crystal	case	functional	remark	Al 2p3/2 binding energy (referenced to the Fermi level, calibrated to one measured line) [eV]	aluminum 2p3/2 core-electron binding energy shift (ΔCEBE) from the same level in the substrate [eV]
uncovered (111) face of aluminum	surface Al atom (bonded to 6 Al, and to F of the adsorbate; 0.4 Å above the adsorbate-free surface's top heavy atom; one of 2 alike) beside reacted MoF6 (split into F4Mo (on Al) and 2 × F (on Al)), at a coverage of 0.91/nm²	RPBE ΔSCF on r²SCAN+rVV10 geometries	its lab check passed, but had no case like this; other products may be lower	73.29	0.64